reaction Ni(CO)<sub>2</sub>(PH<sub>3</sub>)⁺(g) → Ni(CO)<sub>2</sub>(g) + PH<sub>3</sub>⁺(g)
functional: ωB97M-V//ωB97X-D3(BJ)
remark: not checked against measurements; unsure, as CCSD(T) disagrees; the double hybrid and the other functionals disagree
dissociation energy at 0 K: 4.04 eV

Ni(CO)<sub>3</sub>(NH<sub>3</sub>)⁻(g, loosely bound complex) → Ni(CO)<sub>3</sub>⁻(g) + NH<sub>3</sub>(g)
functional: ωB97M-V//ωB97X-D3(BJ)
remark: not checked against measurements
dissociation energy at 0 K: 0.21 eV

the gas-phase dissociation MnI(CO)4⁺ → Mn(CO)4⁺ + I
functional: ωB97M-V//ωB97X-D3(BJ)
remark: not checked against measurements; far from the other functionals; a ground state's spin is unsure
dissociation energy at 0 K: 1.94 eV

the gas-phase dissociation NiBr(NH2)⁺ → NiBr⁺ + NH2
functional: ωB97M-V//ωB97X-D3(BJ)
remark: not checked against measurements; a ground state's spin is unsure; spin-contaminated
dissociation energy at 0 K: 2.57 eV

BrF⁺ formation from gaseous BrF<sub>2</sub>⁺ by neutral loss of F
functional: ωB97M-V//ωB97X-D3(BJ)
remark: not checked against measurements
dissociation energy at 0 K: 2.36 eV

the gas-phase dissociation SiMeI3⁻ → SiI3 + CH3⁻
functional: ωB97M-V//ωB97X-D3(BJ)
remark: not checked against measurements
dissociation energy at 0 K: 4.95 eV

formation of O⁺ and Mo(O)H by cleavage of the rearranged molecular ion MoO<sub>2</sub>H⁺ in the gas phase
functional: ωB97M-V//ωB97X-D3(BJ)
remark: not checked against measurements; unsure, as CCSD(T) disagrees
dissociation energy at 0 K: 12.27 eV

CH<sub>2</sub>OH⁺ → H⁺ + HCHO in the gas phase, parent molecule: hydroxymethyl radical
functional: ωB97M-V//ωB97X-D3(BJ)
remark: not checked against measurements
dissociation energy at 0 K: 7.22 eV

SnBr<sub>3</sub>I⁺ → I⁺ + SnBr<sub>3</sub> in the gas phase
functional: ωB97M-V//ωB97X-D3(BJ)
remark: not checked against measurements
dissociation energy at 0 K: 2.83 eV

the gas-phase dissociation SiH2(NsBu2)⁺ → SiH2 + NsBu2⁺ (rearranged)
functional: ωB97M-V//ωB97X-D3(BJ)
remark: not checked against measurements
dissociation energy at 0 K: 1.42 eV

gas-phase bond cleavage of the ZnCl cation yielding Zn + Cl⁺
functional: ωB97M-V//ωB97X-D3(BJ)
remark: not checked against measurements
dissociation energy at 0 K: 6.23 eV

gas-phase dissociation SiCl3(OPh)⁺ → SiCl3 + OPh⁺
functional: ωB97M-V//ωB97X-D3(BJ)
remark: not checked against measurements
dissociation energy at 0 K: 4.29 eV